Calculated properties

compound  system  functional  remark  quadrupole coupling C_Q of ¹⁷O [MHz]
a-InGaZnO$_4$ model prepared by cooling at 270 K/ps  O atom (bonded to 1 In, 1 Ga and 1 Zn; 2.76 Å from the defect) at interstitial H (charge -1; as a hydroxyl; nearest metals Zn at 2.4 Å, Zn at 2.4 Å, In at 2.5 Å, Ga at 2.6 Å and In at 2.6 Å)  LAK on r2SCAN geometries  such values missed their lab check; a learned potential made the glass; metals trap two of the electrons, and in HSE06 such forms are almost never as stable as charge +1  4.54